Computed values

Fe4GeAs3 (#6) by DFT (r2SCAN) → energy of formation -0.05 eV per atom
ScZr3N (#221) by DFT (r2SCAN) → energy of formation -0.77 eV per atom